Task: estimate the DFT (PBEsol) result for CO2 (space group P42/mnm).
Answer: energy per atom referenced to the P6422 structure 740.4 meV atom⁻¹

Q: What does MACE-MPA-0 (machine-learned potential) give for alpha-cristobalite SiO<sub>2</sub> (space group P4<sub>1</sub>2<sub>1</sub>2)?
A: The energy per atom referenced to the P6422 structure is -12.19 meV atom⁻¹.

Q: What does DFT (r2SCAN) give for rutile TiO2 (space group P42/mnm) (remark: doubtful: it includes the strain energy of another functional's geometry)?
A: The energy per atom referenced to the P6422 structure is -140.2 meV atom⁻¹.

Q: What does PET-OMat-S (machine-learned potential) give for WSi<sub>2</sub> (space group P6/mmm)?
A: The energy per atom referenced to the P6422 structure is 657.6 meV atom⁻¹.